DFT results

amorphous InGaZnO4 (cooled at 270 K/ps), Ga atom (bonded to 4 O; 2.78 Å from the defect) at an O vacancy (charge +2; the missing O was bonded to 3 In and 1 Ga; nearest metals In at 2.0 Å, In at 2.2 Å, Ga at 2.8 Å, In at 2.8 Å and In at 3.5 Å) | HSE06 on r2SCAN geometries (remark: such values missed their lab check; a learned potential made the glass; the structure isn't a minimum in HSE06; includes a lasting rearrangement of the glass) | ⁷¹Ga quadrupole coupling C_Q (eQV_zz/h) 22.0 MHz